Simulation summary

Calculations on the bond scission of adsorbed CCF3 that gives CCF2* and F* on rhodium (100) with optB88-vdW//rev-vdW-DF2 (remark: not checked against measurements) yield a reaction energy (each species adsorbed separately) of 0.05 eV.